DFT results

| compound | space group | system | method | volume [Å³ per atom] |
|---|---|---|---|---|
| CaMgZn2Al | I-4m2 | - | HSE06 | 21.2 |
| Hg3ZnTe4 | Amm2 | at 2 GPa | HISS | 31.7 |
| PbGaAlSe4 | P4/nbm | - | r2SCAN | 26.6 |
| Sr3Sc2O5S | P4/mmm | - | PBEsol | 15.9 |